DFT results

According to r2SCAN, orthorhombic Mo$_3$Al$_2$GaSb$_3$ (Fmm2, No. 42) has an average distance from Ga to its 10 nearest neighbors of 2.844 Å.